DFT results

Within MACE-MPA-0+D3(BJ) (machine-learned potential), GaO₆Sr₂Ta (100) (I4/m, no. 87) (t_film = 11.1 Å) is found to have an E_surf of 1.44 J m-2. Within PET-OMat-S+D3(BJ) (machine-learned potential), ordered Sc₀.₅Al₀.₅N (101̄0) (R3̄m, no. 166) (t_film = 5.2 Å) is found to have an E_surf of 3.21 J m-2. CGa₂S (112̄0) (R3m, no. 160) (t_film = 10.5 Å) was studied in revPBE+D3(BJ) (remark: doubtful: it includes the strain energy of another functional's geometry), where its E_surf equals 1.31 J m-2. ilmenite-type MgO₃Ti (0001) (t_film = 9.2 Å) was studied in BLYP (remark: doubtful: it includes the strain energy of another functional's geometry), where its E_surf equals 0.99 J m-2.